At the r2SCAN+rVV10 level, C₈H₁₂CuN₄O₆V₂ [P2₁/c, no. 14] shows a mean Bader charge (Cu) of 1.20 e, a mean Bader charge (V) of 2.24 e, a mean Bader charge (C) of 0.54 e, a mean Bader charge (O) of -1.01 e, a mean Bader charge (N) of -1.32 e and a mean Bader charge (H) of 0.11 e.

At the r2SCAN+rVV10 level, C₈H₁₁Br₃Ti [P-1, no. 2] shows a field gradient Vzz (Ti) of -1.14 ×10²¹ V/m², a field gradient's asymmetry (Ti) of 0.51, a quadrupole coupling size (Ti) of 6.79 MHz and a highest NQR line (Ti) of 1.41 MHz.

According to DFT (r2SCAN), Ni2CoSe4 [C2/m] has a field gradient Vzz (Ni) of -0.98 ×10²¹ V/m², a field gradient's asymmetry (Ni) of 0.31, a quadrupole coupling size (Ni) of 3.85 MHz, a highest NQR line (Ni) of 1.95 MHz, a field gradient Vzz (Co) of 0.85 ×10²¹ V/m² and a field gradient's asymmetry (Co) of 0.78.

According to hybrid DFT (HSE06), Cu2PdSiS4 [I-42m] has a calculated band gap of 0.00 eV.

According to DFT (r2SCAN), B2 C2 Tm1 [P4/mbm, no. 127] has a shear modulus of 134 GPa, a Young's modulus of 326 GPa, a Poisson ratio of 0.22, a density of 7.28 g/cm³, a hydrostatic bulk modulus of 169 GPa and a universal anisotropy index of 1.0.

According to DFT (r2SCAN), F8 K1 Pu1 Sn2 [P-1, no. 2] has a mean electron effective mass of 29.00 electron masses.

At the DFT (r2SCAN) level, Al1 Ca2 Mg5 Zn2 [P4/mbm, no. 127] shows a mean Bader charge (Ca) of 1.28 e, a mean Bader charge (Mg) of 0.85 e, a mean Bader charge (Zn) of -2.42 e and a mean Bader charge (Al) of -1.99 e.

According to DFT (r2SCAN), Ag2 F8 Rh1 Tl1 [P2/m, no. 10] has an electron density of states mass of 1.0 m_e, an effective density of conduction states at 300 K of 2.5e+19 per cm³, a distance to the next conduction band of 1.54 eV, a hole mass of 3.2 m_e, a hole density of states mass of 5.8 m_e and an effective density of valence states at 300 K of 3.5e+20 per cm³.

At the DFT (r2SCAN) level, Ta3Co8Al [P3m1] shows a states at the Fermi level per eV per atom of its element (Ta 5d) of 0.93, a states at the Fermi level per eV per atom of its element (Co 3d) of 1.11 and a states at the Fermi level per eV per atom of its element (Al 3p) of 0.22.

At the r2SCAN+U level, Bi2 Eu1 S4 [Pnma, no. 62] shows a mean spins with what they induce (Eu) of 6.98 μB.

At the DFT (r2SCAN) level, YScNi2 [P4/mmm] shows an absorption of a small sphere in water (400 to 700 nm) of 21 μm²/μm³ and an absorption of a small sphere in water (700 to 1350 nm) of 8.2 μm²/μm³.

According to DFT (r2SCAN), Cr2 Rh1 V3 [P4/mmm, no. 123] has a log moment slope with log volume of 5.31 and a hydrostatic bulk modulus of 147 GPa.

According to DFT (r2SCAN), Ba2 Ce1 F8 [C2/m, no. 12] has a mean electron effective mass of 30.00 electron masses.

According to DFT (r2SCAN), barium neodymium niobate [Fm-3m, no. 225] has an electrons per atom (filled shells, O 2p) of 5.0 and a band centre from the valence band top (filled shells, O 2p) of -1.56 eV.

According to r2SCAN+rVV10, As3 N1 Sr6 [P2₁/c, no. 14] has a bulk over shear modulus of 2.06, a longitudinal sound speed of 4.10 km/s, a transverse sound speed of 2.22 km/s, a mean sound speed of 2.48 km/s, a Debye temperature of 237 K and a minimum lattice thermal conductivity of 0.49 W/(m K).

At the r2SCAN+rVV10 level, Cs1 O1 Zn1 [Immm, no. 71] shows a mean Bader charge (Cs) of 0.80 e, a mean Bader charge (Zn) of 0.53 e and a mean Bader charge (O) of -1.33 e.

According to r2SCAN+rVV10, Gd2H2Br3Cl [P3m1] has a field gradient Vzz (Cl) of 0.061 ×10²¹ V/m², a field gradient's asymmetry (Cl) of 0.15, a quadrupole coupling size (Cl) of 0.120 MHz and a highest NQR line (Cl) of 0.060 MHz.

At the r2SCAN+rVV10 level, C₁₂H₁₁Br₂HgN₃O₂ [P-1, no. 2] shows an electron density of states mass of 4.2 m_e, an effective density of conduction states at 300 K of 2.1e+20 per cm³, a distance to the next conduction band of 0.02 eV, a hole mass of 26 m_e, a hole density of states mass of 11 m_e and an effective density of valence states at 300 K of 9.8e+20 per cm³.

At the r2SCAN+rVV10 level, Ca3 I8 Sn1 [R-3m, no. 166] shows a mean Bader charge (Ca) of 1.52 e, a mean Bader charge (Sn) of 0.96 e and a mean Bader charge (I) of -0.69 e.

According to DFT (r2SCAN), CoPd2Ag [R3m] has a volume of 14.7 Å³ per atom.

According to r2SCAN shifted to the HSE06 gap+SOC, Cs2 O6 Pu1 Sr1 [Fm-3m, no. 225] has a direct absorption at 589 nm of 0.00 per μm and an efficiency of an ideal solar cell 0.5 μm thick by direct absorption of 17.5 %.

At the r2SCAN+U level, Ca3 Ir2 La1 Mn2 O12 [P1, no. 1] shows a net magnetic moment of 0.25 μB per atom.

At the DFT (r2SCAN) level, As4 La2 Mn1 Pt3 [P-4m2, no. 115] shows a states at Fermi level with spin-orbit coupling of 0.35 per eV per atom.

According to DFT (r2SCAN), NaBaTbWO6 [F-43m] (remark: 4f levels left out) has an energy above hull of 41 meV/atom, a density of 6.89 g/cm³ and a formation energy with spin-orbit coupling of -2.910 eV/atom.

At the DFT (r2SCAN) level, Sr4Ga3 [P-3] shows a nearest neighbours (Ga–Ga) of 2.62 Å and a nearest neighbours (Sr–Ga) of 3.30 Å.

According to DFT (r2SCAN), Ag1 Mn1 Se2 [R3m, no. 160] has a log moment slope with log volume of 0.53 and a hydrostatic bulk modulus of 60.5 GPa.

According to hybrid DFT (HSE06), CmWN₃ [Ama2, no. 40] has a calculated band gap of 2.39 eV.

At the DFT (r2SCAN) level, Na₂MgSi₅O₁₂ pyroxene shows a field gradient Vzz (Mg) of -0.33 ×10²¹ V/m², a field gradient's asymmetry (Mg) of 0.52, a quadrupole coupling size (Mg) of 1.59 MHz and a highest NQR line (Mg) of 0.455 MHz.

At the r2SCAN+rVV10 shifted to the HSE06 gap level, As4 Fr1 I1 O6 [P6/mmm, no. 191] shows a refractive index at 589 nm (across c) of 2.15 and a refractive index at 589 nm (along c) of 1.99.

According to DFT (r2SCAN), Hf2 In3 Mg1 [Cmmm, no. 65] (remark: metallic, and in good metals electrons carry most of the heat) has a bulk over shear modulus of 1.65, a longitudinal sound speed of 4.16 km/s, a transverse sound speed of 2.41 km/s, a mean sound speed of 2.67 km/s, a Debye temperature of 287 K and a minimum lattice thermal conductivity of 0.65 W/(m K).

According to r2SCAN+rVV10, Ag1 Cl8 Li2 Th1 [P-1, no. 2] has a sizes of spin moments (with spin-orbit coupling, Ag) of 0.36 μB.

At the DFT (r2SCAN) level, MgHfNiZn [F-43m] shows a formation energy of -0.25 eV per atom.